Computed values

formula & space group & case & method & remark & result \\
\hline
orthorhombic Pd$_4$Si & #43 & - & TM & - & average DOS within approximately ±0.4 eV of the Fermi level 0.488 states/eV per atom \\
cubic NiZnAs & #216 & In-on-Zn substitution, 1 in 8 & r2SCAN+rVV10 & - & average DOS within approximately ±0.4 eV of the Fermi level 0.393 states/eV per atom \\
monoclinic Ba$_2$PtAs$_2$(0 1 0) slab & #12 & 4.3 Å film & HSE06 & doubtful: it includes the strain energy of another functional's geometry & surface energy γ 0.58 J m⁻² \\
TaWSSe3 & P3m1 & Bi substituting for W (next to 6 Se), 1 in 6 & r2SCAN+D3(BJ) & - & average DOS within approximately ±0.4 eV of the Fermi level 0.420 states/eV per atom \\